HfTiO4 (Pc) was studied in MACE-MPA-0 (machine-learned potential), where its volume per atom equals 11.1 Å³ per atom. Na2SrSnO4 (P-6m2) (+1.6% [0001] uniaxial strain) was studied in GLLB-SC, where its hole effective mass m_h* harmonically averaged over directions equals 2.661 m0.